Al<sub>2</sub>VO<sub>4</sub> in Imma
functional: r²SCAN+U
largest atomic moment: 2.13 μB
magnetisation: 0.00 T
lead of parallel spins over the best other order: -228 meV per magnetic atom

NiNb3S6 in P6322
functional: PBE
largest atomic moment: 0.88 μB
magnetisation: 0.00 T
size of the spin polarisation at Fermi level: 0.0 %
lead of parallel spins over the best other order: -10 meV per magnetic atom

CrSnSbO<sub>6</sub> in P4<sub>2</sub>nm
functional: r²SCAN+U
largest atomic moment: 2.45 μB
magnetisation: 0.00 T
lead of parallel spins over the best other order: -1 meV per magnetic atom

KFeTe<sub>2</sub> in C2/m
functional: r²SCAN
largest atomic moment: 3.34 μB
magnetisation: 0.00 T
lead of parallel spins over the best other order: -360.7 meV per magnetic atom